We ran PBEsol+DMFT on Pt substituting for Pd in a sheet of PdF4 (1 in 4) and found that its maximum PM-phase persistent d-shell moment is 0.049 μB and its maximum equal-time d-shell moment is 1.063 μB.

When a vanadium dopant on a hafnium site in HfSe3 (No. 11) (on 1 of 8 sublattice sites) is calculated with PBEsol+DMFT, the maximum PM-phase persistent d-shell moment is 1.211 μB and the maximum equal-time d-shell moment is 2.006 μB.

When the (110) facet of HfRuFeGa (No. 216) (4.3 Å slab) is calculated with PBEsol+DMFT, the maximum PM-phase persistent d-shell moment is 1.801 μB, the maximum equal-time d-shell moment is 2.289 μB and the quasiparticle mass enhancement factor m*/m_b is 3.161.

We ran PBEsol+DMFT on ScTaFe4 (F-43m) and found that its maximum PM-phase persistent d-shell moment is 0.895 μB and its maximum equal-time d-shell moment is 2.012 μB.

When CrRh2 (No. 139) is calculated with PBEsol+DMFT, the maximum PM-phase persistent d-shell moment is 0.569 μB, the maximum equal-time d-shell moment is 2.162 μB and the quasiparticle mass enhancement factor m*/m_b is 1.393.

When Pt2Ni (No. 141) is calculated with PBEsol+DMFT, the maximum PM-phase persistent d-shell moment is 0.404 μB, the maximum equal-time d-shell moment is 1.067 μB and the quasiparticle mass enhancement factor m*/m_b is 1.604.

We ran PBEsol+DMFT on ZrCoSi (No. 62) and found that its maximum PM-phase persistent d-shell moment is 0.170 μB, its maximum equal-time d-shell moment is 1.414 μB and its quasiparticle mass enhancement factor m*/m_b is 1.214.

We ran PBEsol+DMFT on the (100) facet of La2Ru2Al (No. 71) (4.0 Å slab) and found that its maximum PM-phase persistent d-shell moment is 0.128 μB, its maximum equal-time d-shell moment is 1.467 μB and its quasiparticle mass enhancement factor m*/m_b is 1.105.

We ran PBEsol+DMFT on the (001) facet of Mn3CoSi (No. 198) (6.0 Å slab) and found that its maximum PM-phase persistent d-shell moment is 3.584 μB and its maximum equal-time d-shell moment is 3.722 μB.

When PbNbO3 (No. 221) is calculated with PBEsol+DMFT, the maximum PM-phase persistent d-shell moment is 0.182 μB and the maximum equal-time d-shell moment is 1.487 μB.

We ran PBEsol+DMFT on an arsenic dopant on an oxygen site (As_O) in NiO (No. 166) (on 1 of 14 sublattice sites) and found that its maximum PM-phase persistent d-shell moment is 1.877 μB and its maximum equal-time d-shell moment is 1.908 μB.

When Mo15Co (Pm-3m) is calculated with PBEsol+DMFT, the maximum PM-phase persistent d-shell moment is 0.890 μB and the maximum equal-time d-shell moment is 1.756 μB.

When the neutral germanium vacancy (V_Ge) in YTiGe (No. 139) (supercell of 30 atoms) is calculated with PBEsol+DMFT, the maximum PM-phase persistent d-shell moment is 0.609 μB and the maximum equal-time d-shell moment is 1.736 μB.

When the (11-20) facet of Mo2C (No. 166) (5.9 Å slab) is calculated with PBEsol+DMFT, the maximum PM-phase persistent d-shell moment is 0.167 μB, the maximum equal-time d-shell moment is 1.782 μB and the quasiparticle mass enhancement factor m*/m_b is 1.131.

We ran PBEsol+DMFT on RuBr3 (P63/mcm) and found that its maximum PM-phase persistent d-shell moment is 0.316 μB and its maximum equal-time d-shell moment is 1.431 μB.

When A15 V3Sn is calculated with PBEsol+DMFT, the maximum PM-phase persistent d-shell moment is 0.400 μB, the maximum equal-time d-shell moment is 1.961 μB and the quasiparticle mass enhancement factor m*/m_b is 1.429.

When A15 Mo3Sn (No. 223) is calculated with PBEsol+DMFT, the maximum PM-phase persistent d-shell moment is 0.080 μB and the maximum equal-time d-shell moment is 1.767 μB.

When PtPd2In (No. 123) is calculated with PBEsol+DMFT, the maximum PM-phase persistent d-shell moment is 0.035 μB and the maximum equal-time d-shell moment is 0.713 μB.

We ran PBEsol+DMFT on CoPtNi2 (No. 99) and found that its maximum PM-phase persistent d-shell moment is 1.229 μB, its maximum equal-time d-shell moment is 1.753 μB and its quasiparticle mass enhancement factor m*/m_b is 2.600.

When Br substituting for O (2-fold site) in MgV2O6 (C2/m) (1 in 36) is calculated with PBEsol+DMFT, the maximum PM-phase persistent d-shell moment is 0.943 μB and the maximum equal-time d-shell moment is 1.639 μB.

We ran PBEsol+DMFT on Ir substituting for Sr in cubic perovskite SrFeO3 (Pm-3m) (1 in 8) and found that its maximum PM-phase persistent d-shell moment is 4.380 μB and its maximum equal-time d-shell moment is 4.450 μB.

When PdTeI2 (No. 11) is calculated with PBEsol+DMFT, the maximum PM-phase persistent d-shell moment is 0.015 μB, the maximum equal-time d-shell moment is 0.713 μB and the quasiparticle mass enhancement factor m*/m_b is 1.011.

When the neutral molybdenum vacancy (V_Mo) in Ta2Mo2C3 (No. 2) (supercell of 28 atoms) is calculated with PBEsol+DMFT, the maximum PM-phase persistent d-shell moment is 0.135 μB and the maximum equal-time d-shell moment is 1.746 μB.

We ran PBEsol+DMFT on a silicon dopant on a gallium site (Si_Ga) in Fe2CoGa (No. 123) (on 1 of 8 sublattice sites) and found that its maximum PM-phase persistent d-shell moment is 1.813 μB and its maximum equal-time d-shell moment is 2.325 μB.

When ErTiGe (No. 129) is calculated with PBEsol+DMFT, the maximum PM-phase persistent d-shell moment is 0.316 μB, the maximum equal-time d-shell moment is 1.659 μB and the quasiparticle mass enhancement factor m*/m_b is 1.220.

When a boron dopant on a carbon site (B_C) in MoMnGaC (No. 186) (on 1 of 8 sublattice sites) is calculated with PBEsol+DMFT, the maximum PM-phase persistent d-shell moment is 1.904 μB and the maximum equal-time d-shell moment is 2.594 μB.

We ran PBEsol+DMFT on BaCaRuAlO6 (No. 216) (remark: not the ground state) and found that its maximum PM-phase persistent d-shell moment is 2.273 μB and its maximum equal-time d-shell moment is 2.602 μB.

When a niobium dopant on a zirconium site (Nb_Zr) (18-fold site) in Zr2Co12P7 (No. 174) (on 1 of 4 sublattice sites) is calculated with PBEsol+DMFT, the maximum PM-phase persistent d-shell moment is 0.448 μB and the maximum equal-time d-shell moment is 1.749 μB.

We ran PBEsol+DMFT on Hf2VTe6 (No. 12) and found that its maximum PM-phase persistent d-shell moment is 1.954 μB, its maximum equal-time d-shell moment is 2.484 μB and its quasiparticle mass enhancement factor m*/m_b is 2.744.

We ran PBEsol+DMFT on the (110) facet of Ta2MoCo (No. 123) (4.5 Å slab) and found that its maximum PM-phase persistent d-shell moment is 0.190 μB, its maximum equal-time d-shell moment is 1.737 μB and its quasiparticle mass enhancement factor m*/m_b is 1.159.

We ran PBEsol+DMFT on a nickel dopant on a cobalt site (Ni_Co) (site 8 of 9) in Co9Ag7 (No. 156) (dopant: Ni, 11.1%) and found that its maximum PM-phase persistent d-shell moment is 1.569 μB and its maximum equal-time d-shell moment is 1.861 μB.

We ran PBEsol+DMFT on Co5Pd2Ni (No. 160) and found that its maximum PM-phase persistent d-shell moment is 1.174 μB and its maximum equal-time d-shell moment is 1.754 μB.